Calculated properties

r2SCAN+U run on K4CePu3O12 (C2/m) finished: energy of formation = -2.78 eV/atom
r2SCAN+rVV10 run on HfSc₃Rb₃S₈ (#166) finished: electron mass (in the ab plane) = 0.61 m_e, electron mass (along c) = 1.2 m_e